First-principles data

compound & symmetry & case & method & remark & highest stable charge [e] & lowest stable charge [e] \\
\hline
zinc-blende GaP & F-43m & F on P's site & r²SCAN with HSE06 band edges & a further charge may be stable & 2 & 0.00 \\